| Crystal | Symmetry | Case | experiment | Method | Remark | Result |
|---|---|---|---|---|---|---|
| LiAlTiSe4 | I-4 | - | - | SevenNet-l3i5+D3(BJ) (machine-learned potential) | - | formation enthalpy -0.95 eV per atom |
| lanthanum tungsten oxide La2WO6 | Pmn21 | -2.25% biaxial (001) strain at constant perpendicular cell length | - | GGA-PBEsol | - | ΔE vs. the undeformed cell 14.56 meV/atom; mean biaxial stress (tension positive) -7.322 GPa |
| C18H10Se4 | P-1 | - | - | r²SCAN+D3(BJ) | - | mh* (harmonic average over directions) 0.650 mₑ |
| Ga3As2Sb | P-3m1 | in the In3As2Sb lattice | - | HSE | - | density of states within about 0.2 eV of the Fermi energy 0.442 states/eV per atom |
| Kr | Fm-3m | under 8 GPa pressure | Kr (solid, Fm-3m) at ambient pressure: band gap = 11.6 eV (single crystal) | HSE06+D3 | - | calculated min. direct gap 9.311 eV |
| niobium tin sulfide NbSn2S6 | P-31m | - | - | vdW-DF2 | - | density of states within about 0.2 eV of the Fermi energy 0.320 states/eV per atom |
| C2H9N4Se4P | Cc | - | - | PBEsol+D3 | doubtful | electron effective mass 1.40 mₑ |
| barium gallium oxide BaGa4O7 | Pmn21 | biaxially strained by -1% in the (001) plane | - | GGA-PBEsol | - | volume 14.0 Å3/atom |
| copper zirconium telluride Cu2ZrTe3 | P21/m | - | - | HSE06+D3(BJ) | - | calculated bandgap 0.25 eV |
| strontium cobalt oxide SrCo2O3 | Cmmm | [001], [010] shear strain component = +3.38% | - | r²SCAN | - | mean nearest-neighbour distance 1.982 angstrom; shortest Sr–neighbor distance in the first coordination shell 2.626 angstrom; maximum distance from Sr to its first-shell neighbors 2.691 angstrom |
| PtCo2PdNi4 | Pmmm | +1% uniaxial strain along [100] | - | MS-PBEl | doubtful: the cells may be in different spin or electronic states, so their differences needn't come from the stated change | density of states within about 0.2 eV of the Fermi energy 0.926 states/eV per atom; spin polarisation in the vicinity of the Fermi level -69.48 %; highest spin magnetic moment among all atomic sites 2.037 μ_B |
| potassium magnesium iridium chloride KMgIrCl6 | P312 | - | - | optB88-vdW | doubtful | electron effective mass 6.01 mₑ |
| cobalt aluminum germanide Co2Al2Ge | P-3m1 | - | - | WC | doubtful: it includes the strain energy of another functional's geometry | formation enthalpy -0.45 eV per atom |
| C20H46N2O2Zn2 | P-1 | - | - | mBEEF | - | calculated bandgap 4.50 eV |
| intermetallic NbIrCoCu | F-43m | - | - | r²SCAN | - | min. optical phonon freq. at Γ (imag. as negative) 178.4 cm-1 |
| intermetallic Ti3Fe4Ga | P4/mmm | biaxially strained by +4.5% in the (001) plane | - | GGA-PBEsol | - | calculated bandgap 0.00 eV |
| bismuth nickel gallium oxide BiNi2GaO6 | R3 | biaxially strained by -1.2% in the (11-20) plane | - | GGA-PBEsol | - | volume 10.3 Å3/atom |
| Mn4NiAl5 | P4/mmm | - | - | PBEsol+DMFT | - | highest long-lived on-site d-electron moment in the paramagnetic (PM) phase 2.543 μ_B; maximum instantaneous local moment of a d shell 2.957 μ_B |
| C8H10 | P21/c | under 3 GPa pressure | - | DSH | - | calculated bandgap 6.41 eV |
| copper tin oxide Cu2SnO4 | C2/m | in the Cd2SnO4 lattice | - | HSE | - | calculated bandgap 0.00 eV |
| CO2 | R-3m | under 0.5 GPa pressure | - | r²SCAN+D3(BJ) | - | median optical transition energy E_med 10.03 eV |
| intermetallic V5W4 | P-3m1 | - | - | RPA@r²SCAN | - | formation enthalpy -0.06 eV per atom |
| ZnCd6S2Se5 | R3m | biaxially strained by -3.6% in the (0001) plane | - | r²SCAN | - | electron effective mass 0.11 mₑ |
| NaBaVF6 | P312 | -1% biaxial strain in the (0001) plane | - | HSE | - | cell parameter a 5.582 angstrom; cell length c 5.484 angstrom; ρ 3.650 g/cm^3; mean nearest-neighbour distance 2.057 angstrom; shortest F–neighbor distance in the first coordination shell 1.948 angstrom; maximum distance from F to its first-shell neighbors 1.948 angstrom |
| Sn3Cd3Se5Te | C2/m | in the Pb3Sn3Se5Te lattice | - | GGA-PBEsol | doubtful: this method may have relaxed the cell to another structure than the given one | density of states within about 0.4 eV of the Fermi energy 0.218 states/eV per atom |
| Ir3Ru3ZrHf2Sc3 | Imm2 | - | - | HSE | - | calculated bandgap 0.00 eV |
| MgTaRh2 | Fm-3m | - | - | HSEsol | - | density of states within about 0.2 eV of the Fermi energy 0.521 states/eV per atom; mean Fermi speed 4.399 10⁵ m/s |
| Al4In2As5Sb | P3m1 | under 8 GPa pressure | - | AM05 | - | calculated bandgap 0.50 eV |
| Y3Sc3AsS5 | Cm | - | - | r²SCAN | - | formation enthalpy -2.13 eV per atom |
| zirconium iron nickel arsenide Zr4FeNiAs2 | Pm | - | - | rVV10 | - | volume 18.2 Å3/atom |
| intermetallic CoAu2PdIn | P3m1 | - | - | r²SCAN | - | density of states within about 0.2 eV of the Fermi energy 1.036 states/eV per atom; spin polarisation in the vicinity of the Fermi level -66.25 %; highest spin magnetic moment among all atomic sites 1.777 μ_B |
| hafnium gallium carbide Hf6Ga2C | P4/mmm | - | - | r²SCAN | - | R(589 nm) 49.28 %; index of refraction n for 589 nm light 3.793; index of refraction n for 193 nm light 1.668; imaginary refractive index (193 nm) 2.370 |